Simulation summary

formula & symmetry & case & theory & result \\
\hline
ZB gallium arsenide & - & - & r²SCAN & κ$_L$ along the highest-κ direction at 300 K (r2SCAN, BTE) 44.30 W m-1 K-1; r2SCAN gain in phonon thermal conductivity at 300 K with all elements monoisotopic 2.35 % \\
cubic lanthanum zirconate & Fd$\bar{3}$m, cubic & - & r²SCAN & κ$_L$ along the highest-κ direction at 300 K (r2SCAN, BTE) 2.44 W m-1 K-1 \\
In2TeSe & P-6m2 & - & r2SCAN+rVV10 & κ$_L$ along the highest-κ direction at 300 K (r2SCAN, BTE) 7.70 W m-1 K-1 \\
cadmoindite (cadmium indium sulfide) & - & - & r2SCAN+rVV10 & κ$_L$ along the highest-κ direction at 300 K (r2SCAN, BTE) 6.14 W m-1 K-1 \\
tetragonal Ba$_2$ClInO$_3$ & P4/nmm, tetragonal & temperature: 300 & r²SCAN & κ$_L$ along the highest-κ direction at 300 K (r2SCAN, BTE) 2.75 W m-1 K-1; κ$_L$ (avg., isotopically pure, 300 K, r2SCAN-BTE) 2.15 W m-1 K-1; r2SCAN BTE 4ph share of heat-carrying phonon scattering at T = 300 K 15.4 %; phonon MFP at 50% of cumulative κ$_L$ at 300 K from the Boltzmann transport equation with r2SCAN 18.8 nm; r2SCAN-BTE κ$_l$ ∥ a at 300 K 2.75 W m-1 K-1; phonon thermal conductivity along b at 300 K from r²SCAN Boltzmann transport calculations 2.75 W m-1 K-1 \\
rhombohedral AlAsSZn & R3m, rhombohedral & - & r2SCAN+rVV10 & κ$_L$ along the highest-κ direction at 300 K (r2SCAN, BTE) 19.82 W m-1 K-1 \\
orthorhombic AlCdSbTe & Pmn2$_1$, orthorhombic & temperature: 300 & r²SCAN & κ$_L$ along the highest-κ direction at 300 K (r2SCAN, BTE) 6.92 W m-1 K-1; κ$_L$ (avg., isotopically pure, 300 K, r2SCAN-BTE) 5.63 W m-1 K-1; r2SCAN BTE 4ph share of heat-carrying phonon scattering at T = 300 K 16.5 %; phonon MFP at 50% of cumulative κ$_L$ at 300 K from the Boltzmann transport equation with r2SCAN 155.8 nm; r2SCAN-BTE κ$_l$ ∥ a at 300 K 6.92 W m-1 K-1; phonon thermal conductivity along b at 300 K from r²SCAN Boltzmann transport calculations 4.32 W m-1 K-1 \\
Sc2(CN2)3 & R-3c & - & r²SCAN & κ$_L$ along the highest-κ direction at 300 K (r2SCAN, BTE) 6.68 W m-1 K-1 \\
trigonal Ca$_2$In$_2$Te$_5$ & P$\bar{3}$m1, trigonal & - & r2SCAN+rVV10 & κ$_L$ along the highest-κ direction at 300 K (r2SCAN, BTE) 4.14 W m-1 K-1 \\
hexagonal Bi$_2$O$_9$Si$_3$ & P6$_3$/m, hexagonal & - & r²SCAN & κ$_L$ along the highest-κ direction at 300 K (r2SCAN, BTE) 2.79 W m-1 K-1 \\
monoclinic GeSc$_2$Te$_4$ & C2/m, monoclinic & temperature: 300 & r2SCAN+rVV10 & κ$_L$ along the highest-κ direction at 300 K (r2SCAN, BTE) 1.93 W m-1 K-1; κ$_L$ (avg., isotopically pure, 300 K, r2SCAN-BTE) 1.46 W m-1 K-1; r2SCAN BTE 4ph share of heat-carrying phonon scattering at T = 300 K 15.0 %; phonon MFP at 50% of cumulative κ$_L$ at 300 K from the Boltzmann transport equation with r2SCAN 17.2 nm; r2SCAN-BTE κ$_l$ ∥ a at 300 K 1.08 W m-1 K-1; phonon thermal conductivity along b at 300 K from r²SCAN Boltzmann transport calculations 1.93 W m-1 K-1 \\
monoclinic Cu$_2$In$_2$MgS$_5$ & Cm, monoclinic & - & r²SCAN & κ$_L$ along the highest-κ direction at 300 K (r2SCAN, BTE) 6.35 W m-1 K-1; r2SCAN gain in phonon thermal conductivity at 300 K with all elements monoisotopic 0.45 % \\
orthorhombic O$_3$Sn$_2$Sr & Pnma, orthorhombic & - & r²SCAN & κ$_L$ along the highest-κ direction at 300 K (r2SCAN, BTE) 5.80 W m-1 K-1 \\
rhombohedral tungsten ditelluride & R3m, rhombohedral & - & r2SCAN+rVV10 & κ$_L$ along the highest-κ direction at 300 K (r2SCAN, BTE) 27.33 W m-1 K-1 \\
ScSI & Pmmn & - & r2SCAN+rVV10 & κ$_L$ along the highest-κ direction at 300 K (r2SCAN, BTE) 6.72 W m-1 K-1 \\
orthorhombic AgK$_2$P & Cmcm, orthorhombic & - & r²SCAN & κ$_L$ along the highest-κ direction at 300 K (r2SCAN, BTE) 2.05 W m-1 K-1 \\
trigonal O$_6$PdSrTe & P312, trigonal & - & r2SCAN+rVV10 & κ$_L$ along the highest-κ direction at 300 K (r2SCAN, BTE) 12.31 W m-1 K-1 \\
trigonal ordered CdSe$_{0.8}$S$_{0.2}$ & P3m1, trigonal & - & r²SCAN & κ$_L$ along the highest-κ direction at 300 K (r2SCAN, BTE) 5.88 W m-1 K-1 \\
rhombohedral Ca$_3$GeN$_3$ & R$\bar{3}$, rhombohedral & - & r²SCAN & κ$_L$ along the highest-κ direction at 300 K (r2SCAN, BTE) 7.14 W m-1 K-1 \\
orthorhombic ordered In$_{0.5}$Al$_{0.5}$N & Pna2$_1$, orthorhombic & - & r²SCAN & κ$_L$ along the highest-κ direction at 300 K (r2SCAN, BTE) 53.87 W m-1 K-1 \\
TlSbP2S6 & P21 & - & r2SCAN+rVV10 & κ$_L$ along the highest-κ direction at 300 K (r2SCAN, BTE) 0.70 W m-1 K-1 \\
monoclinic AgCdInSe$_3$ & Cm, monoclinic & - & r2SCAN+rVV10 & κ$_L$ along the highest-κ direction at 300 K (r2SCAN, BTE) 1.02 W m-1 K-1 \\
pyrite-type MgSe$_2$ & - & - & r²SCAN & κ$_L$ along the highest-κ direction at 300 K (r2SCAN, BTE) 6.41 W m-1 K-1; r2SCAN gain in phonon thermal conductivity at 300 K with all elements monoisotopic 6.63 % \\
tetragonal ordered BeTe$_{0.6}$Se$_{0.4}$ & I$\bar{4}$m2, tetragonal & - & r²SCAN & κ$_L$ along the highest-κ direction at 300 K (r2SCAN, BTE) 41.70 W m-1 K-1; r2SCAN gain in phonon thermal conductivity at 300 K with all elements monoisotopic 36.41 % \\
monoclinic CaNb$_2$O$_8$Th & C2, monoclinic & - & r²SCAN & κ$_L$ along the highest-κ direction at 300 K (r2SCAN, BTE) 3.49 W m-1 K-1 \\
trigonal Ca$_2$O$_3$Ra & P$\bar{3}$m1, trigonal & - & r²SCAN & κ$_L$ along the highest-κ direction at 300 K (r2SCAN, BTE) 3.21 W m-1 K-1 \\
cubic magnesium sulfide & F$\bar{4}$3m, cubic & - & r2SCAN+rVV10 & κ$_L$ along the highest-κ direction at 300 K (r2SCAN, BTE) 41.97 W m-1 K-1 \\
orthorhombic ordered CdTe$_{0.25}$Se$_{0.75}$ & Pmm2, orthorhombic & - & r2SCAN+rVV10 & κ$_L$ along the highest-κ direction at 300 K (r2SCAN, BTE) 3.91 W m-1 K-1 \\
thortveitite-type cadmium pyrovanadate & - & - & r²SCAN & κ$_L$ along the highest-κ direction at 300 K (r2SCAN, BTE) 2.88 W m-1 K-1 \\
trirutile-type Al$_2$O$_6$Te & - & - & r²SCAN & κ$_L$ along the highest-κ direction at 300 K (r2SCAN, BTE) 35.65 W m-1 K-1 \\
orthorhombic AuCuS & Cmcm, orthorhombic & - & r²SCAN & κ$_L$ along the highest-κ direction at 300 K (r2SCAN, BTE) 4.25 W m-1 K-1 \\
orthorhombic SrSnO3 & Pnma & - & r²SCAN & κ$_L$ along the highest-κ direction at 300 K (r2SCAN, BTE) 4.97 W m-1 K-1 \\